PBEsol predicts that CoPdNi (#44) (+1.6% equibiaxial strain in (001)) has a calculated band gap of 0.00 eV.
HSEsol gives omega-phase titanium a density of states within about 0.2 eV of the Fermi level of 0.483 states/eV per atom and a mean Fermi velocity of 2.444 10⁵ m/s.
SG4 predicts that K2BaSiSe4 (I-42m) has a mean electron mass of 0.28 m_e.
r2SCAN+SOC gives Pd6CuAuIn2 (P-1) a density of states within about 0.4 eV of the Fermi level of 0.380 states/eV per atom.
MS-B86bl gives Mo3VS8 (#187) (-0.75% equibiaxial strain in (0001)) a calculated band gap of 0.00 eV.
r2SCAN gives In2GeS4 (#119) (at 2 GPa) a lattice constant a of 5.347 Å, a lattice constant c of 10.26 Å, a density of 4.873 g/cm³, a mean distance to the nearest neighbour of 2.548 Å, a shortest distance from Ge to its first shell of neighbours of 2.578 Å and a longest distance from Ge to its first shell of neighbours of 2.674 Å.
TM gives LuNiPb (#186) (at 2 GPa) a calculated band gap of 0.00 eV.
PBEsol predicts that LiCdBN2 (#119) (at the lattice parameters of LiMgBN2) has a mean electron mass of 0.48 m_e.
r2SCAN gives BaPbAs (#11) a density of 6.809 g/cm³, a mean distance to the nearest neighbour of 3.056 Å, a lattice constant a of 4.646 Å, a lattice constant b of 4.307 Å, a lattice constant c of 10.48 Å and a β of the conventional cell of 102.8 °.
Stillinger-Weber (force field) predicts that HgCdSTe (#160) (-1% equibiaxial strain in (0001)) has a lowest optical phonon at the zone centre (negative if imaginary) of 55.84 cm⁻¹.
revTPSS predicts that NaRuS2 (#164) has a density of states within about 0.2 eV of the Fermi level of 1.069 states/eV per atom and a mean Fermi velocity of 1.928 10⁵ m/s.
BEEF-vdW gives Kr (krypton) (#225) (at 4 GPa) a calculated smallest direct gap of 7.826 eV. Experimentally, Kr (solid, Fm-3m) at ambient pressure has a band gap of 11.7 eV (from Wannier series limit, n=2 and 3 lines, optical exciton series).